First-principles data

HSE06 on r²SCAN geometries run on amorphous phase of In-Ga-Zn-O with 3:2:1 cation stoichiometry, O atom (bonded to 3 In and 1 Zn; 2.48 Å from the defect) at an O vacancy (charge +2; the missing O was bonded to 1 In, 1 Ga and 2 Zn; nearest metals Ga at 2.3 Å, Zn at 2.3 Å, Zn at 2.5 Å, In at 2.6 Å and Zn at 3.1 Å) (remark: such values missed their lab check; a learned potential made the glass) finished: ¹⁷O C_Q = -2.07 MHz
r²SCAN+rVV10 run on clean Ru(0001), band of the O-C stretch of CH3 bonded to O (one mode per cell) at the reacting site before the step OMe* + H* → MeOH (earlier: MeOH dissociates at a bond to H), A_cell = 1.0 nm² finished: mean internuclear distance r of the bonds taking part in the stretch = 1.430 Å, bond-projected interatomic force constant in Cartesian coordinates = 17.3 eV/Å²
CCSD(T) with measured sublimation enthalpies and rev-vdW-DF2's formation energy of the solid run on reaction MoBr4(g) + 4 SiH3Cl(g) → MoSi2(s) + SiBr4(g) + SiCl4(g) + 6 H2(g) finished: ΔH_298K for the reaction = -5.26 eV
HSE06 ΔSCF on r²SCAN+rVV10 geometries run on pristine p(2×2)-reconstructed Si(100) with buckled dimers, surface Si atom (bonded to 3 Si, and to O of the adsorbate; 0.4 Å below the adsorbate-free surface's top heavy atom; one of 2 alike) beside intact adsorbed MoO2Cl2, adsorbed at a surface density of 0.85 × 10¹⁴ per cm² (remark: its lab check passed, but had no case like this; at best metastable, as a reacted form is lower) finished: BE(Si 2p3/2) relative to E_vac of the surface prior to adsorption (single-line experimental calibration) = 105.13 eV, Si 2p3/2 CLS relative to the substrate component = 0.83 eV
rev-vdW-DF2 run on reaction Ti(N(CH3)2)2Cl2* → Ti(N(CH3)2)Cl2* + N(CH3)2* on Al-terminated γ-TiAl(110) precovered with 7.3 Cl per nm², lateral cell area: 1.37 nm² (remark: the layer has a lower arrangement that the search missed; the surface itself rearranges; counts from the reactant's rearranged layer; the top may be too high, as its layer is in a higher form than the reactant's; the search may have missed a lower arrangement of the layer; may include a further rebuilding of the surface; the layer is metastable) finished: Ti–N distance in the transition state, breaking bond = 3.30 Å, TS imaginary mode frequency with a frozen slab (absolute value) = 68 1/cm, Bader charge on the adsorbate in the transition state (net) = -1.07 e, ΔE_ZPE‡ for the forward reaction = 0.03 eV
rev-vdW-DF2 run on (101)-oriented alpha-cristobalite SiO₂ with 4.9 Q3 Si-OH surface sites per nm², band of the skeletal bend at CH bonded to two C and Ir (mixed with the skeletal bend at Ir bonded to four C and two O; the higher in wavenumber of 2 such; one mode per cell) at the reacting site after the step O-H* + Ir(EtCp)(cod) → O-Ir(cod)* + EtCpH (cod = 1,5-cyclooctadiene), A_cell = 1.6 nm² (remark: such values missed their lab check in r2SCAN+rVV10; the product may have lower forms) finished: band position (harmonic approximation) = 689 1/cm
LC-ωPBE-D3(BJ)/SMD//B3LYP-D4 run on Hf–O bond cleavage in Hf(OH)₃-OHf(OH)₃ (a cluster model of HfO₂) by H₂SO₄ in aqueous solution, pathway with the new ligand coordinating to the metal first, 3 additional explicit waters, preformed etchant complex at 1 mol/L (remark: this method missed its lab check; includes the metal's uptake of water; the metal may hold too few waters; forms with a further bridge, which can be much lower, were left out) finished: Gibbs free energy change at 25 °C from the separated reactants to transition state 1 (Hf-O bond-forming step) = -133.6 kJ/mol
rev-vdW-DF2 run on clean Ir(111), ordered monolayer of the alkyne C20H38 (R-C≡CH → RCC* + ½ H2, R = octadecyl), packing density 3.93 molecules/nm², 1 per supercell (remark: this kind of calculation missed its lab check; such changes were mostly too negative) finished: work function shift ΔΦ on coating = -1.87 eV
DFT-HSE06 run on ordered Ga0.125Al0.875N [Cm, #8], bismuth replacing aluminum, an ordered alloy, on the 4b site with 4 N neighbours at a mean 1.89 Å finished: nearest-neighbour Bi–N distance, charge state +2 = 2.06 Å, magnitude of the Bi displacement from its lattice site for defect charge +2 = 0.01 Å, nearest-neighbour Bi–N distance, charge state +1 = 2.15 Å, magnitude of the Bi displacement from its lattice site for defect charge +1 = 0.02 Å, nearest-neighbour Bi–N distance, charge state 0 = 2.21 Å, magnitude of the Bi displacement from its lattice site for defect charge 0 = 0.09 Å
DFT (LDA) run on wurtzite AlN:Mg,Hf (25 cation% Mg, 25 cation% Hf, dopants filling adjacent basal cation planes sequentially), mechanically free, Al₂₄Mg₁₂Hf₁₂N₄₈ cell, homogeneous polarity inversion along the layered hexagonal pathway (remark: not checked against measurements) finished: barrier height for polarization switching = 35.7 meV per formula unit, energy of the switched state referenced to the as-built state, dopants staying on the same sites = 0.0 meV per formula unit, switched charge density along c divided by two (P_s) = 119.7 μC/cm2
DFT-r2SCAN run on aluminum nitride, gallium-magnesium pair (Ga_Al–Mg_Al), charge -1, atom: Ga with 4 N at 1.91 to 1.96 Å, part of the defect finished: ground-state q_Bader(Ga) = 1.59 e
one-shot HSE06 on r²SCAN+rVV10 orbitals and geometries run on Pca2_1 Hf₀.₅Zr₀.₅O₂ (001) slab in vacuum (6 cation layers), P ∥ c, Hf/Zr layer-ordered, 1×2 supercell, passivated by 2 OH⁻ on the +P face and 2 H⁺ on the −P face, 2 Dy_Hf + 1 V_O per 53 Å², dopants in the top cation layer of the −P face (remark: not checked against measurements; includes a lasting rearrangement of the host; sensitive to the arrangement of H; the k-mesh can miss a band edge; 4f levels left out) finished: ionisation energy of the positively polarised face = 7.52 eV, ionisation potential at the negatively polarised face = 7.33 eV, EA (positive polar face) = 2.21 eV, EA (negative polar face) = 2.02 eV, calculated energy gap (counting any surface states) = 5.31 eV